DFT results

calcium cyanamide (R-3m) was studied in PBEsol, where its lattice constant a equals 3.653 Å, its lattice constant c equals 14.78 Å, its density equals 2.336 g/cm³, its mean distance to the nearest neighbour equals 1.536 Å, its shortest distance from Ca to its first shell of neighbours equals 2.441 Å and its longest distance from Ca to its first shell of neighbours equals 2.441 Å. Experiment gives it a = 3.67, c = 14.85 Å (CsCl2I type) and a density of 2.29 g/cm³ (trigonal, 293 K).
gallium arsenide ((111)-plane biaxial strain: -1.5%) was studied in PBEsol, where its lattice constant a equals 5.619 Å, its density equals 5.416 g/cm³, its mean distance to the nearest neighbour equals 2.428 Å, its shortest distance from Ga to its first shell of neighbours equals 2.428 Å, its longest distance from Ga to its first shell of neighbours equals 2.448 Å and its strain normal to the (111) plane equals 0.651 %. Measurements on unstrained GaAs (cubic, F-43m) find a density of 5.32 g/cm³ (298 K). Measurements on unstrained GaAs (zincblende, F-43m) find a = 5.653 Å (table headed low temperature).
Within PBEsol, rock-salt CaTe (Fm-3m) is found to have a lattice constant a of 6.292 Å, a density of 4.471 g/cm³, a mean distance to the nearest neighbour of 3.146 Å and a mean distance from Te to its 6 nearest neighbours of 3.146 Å. Experimentally, it has a = 6.356 Å (NaCl type, 298 K) and a density of 4.33 g/cm³ (B1).
Within PBEsol, rock-salt HfN (Fm-3m) is found to have a lattice constant a of 4.490 Å, a density of 14.12 g/cm³, a mean distance to the nearest neighbour of 2.245 Å, a shortest distance from N to its first shell of neighbours of 2.245 Å and a longest distance from N to its first shell of neighbours of 2.245 Å. As measured, it has a = 4.518 Å (fcc) and a density of 13.84 g/cm³ (cubic, theoretical).